When As substituting for Te (site 1 of 2) in Sn2S3Te (P1) (1 in 4) is calculated with PET-OMAD-S (machine-learned potential) (remark: doubtful: it includes the strain energy of another functional's geometry), the substitution energy E_sub is 0.67 eV. We ran MACE-MPA-0 (machine-learned potential) on the As_Te defect in MgHgTe2 (I-42d) (site fraction 1/20) and found that its substitution energy E_sub is 1.01 eV. When As substituting for Al in 2H-CuAlO2 (P63/mmc) (1 in 8) is calculated with r²SCAN+rVV10 (remark: doubtful: it includes the strain energy of another functional's geometry), the substitution energy E_sub is 7.99 eV. We ran MACE-MPA-0 (machine-learned potential) on the Mg_Ag defect in Sc4Ag2CuAl (R-3m) (site fraction 1/8) and found that its substitution energy E_sub is 0.49 eV.